Compound	Space group	System	Method	Remark	Result
Rh4InSe8	I-4m2	Te substituting for Se (4-fold site), 1 in 16	r²SCAN	-	lattice constant a 7.473 Å; lattice constant c 10.84 Å; mean distance from the doped site to its 4 nearest neighbours 2.687 Å; change in volume per atom 1.526 %
antiperovskite PdCo3N	-	In at the Pd position (In_Pd), 1 in every 8 substituted	HSE	-	density of states within about 0.4 eV of the Fermi level 0.242 states/eV per atom; spin polarisation near the Fermi level -62.12 %; net spin moment of the cell 45.55 μB; largest spin moment on one atom 2.086 μB
Cs5CuSb2	R-3m	(11-20) surface, 15.9 Å film	DFT-LDA	-	ionization potential 1.61 eV
ferroelectric lithium metaniobate	R3c	Te at the Li position (Te_Li), 1 in every 8 substituted	r2SCAN+D3(BJ)	doubtful: the moment doesn't fit the electron count, so bands are partly filled on this k-mesh	net spin moment of the cell 2.333 μB; largest spin moment on one atom 0.342 μB
Cu6Pd5Pt	C2/m	Au at the Cu position (Au_Cu) (next to 6 Pd and 2 Pt), 1 in every 18 substituted	r²SCAN	-	substitution energy 0.40 eV
Hf4ZrC2N3	I4mm	neutral N vacancy (site 3 of 3), 50-atom cell, from the pure elements	r2SCAN+SOC	doubtful: it includes the strain energy of another functional's geometry	defect formation energy 3.57 eV
Cu4TiMg	P4/mmm	neutral Ti vacancy (V_Ti), 24-site supercell, all Δμ = 0 relative to the elemental phases	r²SCAN	-	defect formation energy 2.19 eV
ScInS2	-	(11-20) film, about 7 Å thick (on the ordered crystal's own axes), with Se for the outermost S	HSEsol	-	theoretical smallest direct gap 1.841 eV
In2Pt (101) surface	I4/mcm	10.6-Å-thick slab	HSEsol+SOC	doubtful	density of states within about 0.2 eV of the Fermi level 0.384 states/eV per atom
wurtzite ZnSe	P63mc	Sn substituting for Zn, 1 in 18	WC	doubtful: it includes the strain energy of another functional's geometry	substitution energy 1.56 eV
Ti4CoBi2	I4/mcm	(101) surface, 10.9 Å film	r²SCAN	doubtful: it includes the strain energy of another functional's geometry	surface energy 1.58 J/m²
ScSbSe3	R3m	-	r2SCAN+D3(BJ)	-	volume 25.4 Å³ per atom
NiPt8La3	R-3m	Zr at the La position (Zr_La) (20-fold site), 1 in every 12 substituted	GGA-PBEsol	-	density of states within about 0.4 eV of the Fermi level 0.674 states/eV per atom
FeCo2Ni	P4mm	(110) surface, 3.5 Å film	r²SCAN	-	density of states within about 0.2 eV of the Fermi level 0.916 states/eV per atom; spin polarisation near the Fermi level -78.68 %; largest spin moment on one atom 3.093 μB
La2Mg5Ca	C2/m	-	HSE	-	density of states within about 0.4 eV of the Fermi level 0.657 states/eV per atom
PbSn3Zn2Rh8Fe2	I4/mmm	-	BEEF-vdW	-	net moment 0.49 μB per atom
RhCo3As4S4	R3	-	HSE	-	energy of formation -0.58 eV per atom
magnesium aluminium oxide	I4_1/amd	H at the O position (H_O), 1 in every 16 substituted	TASK	-	net spin moment of the cell 0.996 μB; largest spin moment on one atom 0.119 μB
Ag3Pd	P6_3/mmc	-	HISS	-	theoretical band gap 0.00 eV
Ti2HfGeO8 (010) surface	Immm	9.7-Å-thick slab	GGA-PBEsol	-	electron affinity 5.85 eV
CoFe9Mn2	P-6m2	Ru at the Fe position (Ru_Fe) (site 1 of 5), 11.1% Ru doping	r²SCAN	not the ground state; doubtful	lattice constant a 2.618 Å; lattice constant c 25.64 Å; mean distance from the doped site to its 12 nearest neighbours 2.625 Å; change in volume per atom 1.432 %
CoCuAl2	Fm-3m	(110) surface, 8.2 Å film	r2SCAN+rVV10	-	work function 4.82 eV
Nb2TiN3 (11-20) surface	P-6m2	8.7-Å-thick slab	SevenNet-0 (machine-learned potential)	-	surface energy 2.23 J/m²
Ta3NbMo2	P4/mmm	(110) surface, 4.5 Å film	SG4	-	theoretical band gap 0.00 eV